* WSi (space group P6̄m2): PBE formation energy from the elements -0.1 eV per atom
* NbMoPt₄Si₆ (space group Pm): LAK density of states within about 0.4 eV of the Fermi energy 0.212 states/eV per atom